First-principles data

- Ti3Si (Pm-3n, #223): DFT-PBEsol ω_ln 19.7 meV, λ_L (clean limit) 73 nm, intrinsic coherence length ξ_0 7 nm, relative width of the superconducting gap distribution on the Fermi surface 35 %, twice the first moment of the Eliashberg function α²F(ω) 572 meV²